| Compound | Case | Method | Remark | Piezoelectric coefficient e31 [C/m²] | Piezoelectric coefficient e32 [C/m²] | Piezoelectric coefficient e15 [C/m²] | Piezoelectric coefficient e24 [C/m²] |
|---|---|---|---|---|---|---|---|
| Ga- and Nb-codoped o-Hf0.5Zr0.5O2 (Pca2₁), Ga at 12.5% and Nb at 12.5% of the cation sublattice | zero external stress, one Hf12Zr12Ga4Nb4O64 SQS supercell, one domain, index 1 for the long axis and 3 for the polar axis, pointing along P relative to fluorite | GGA-PBEsol | not checked against measurements | -3.31 | -2.30 | -0.53 | 0.94 |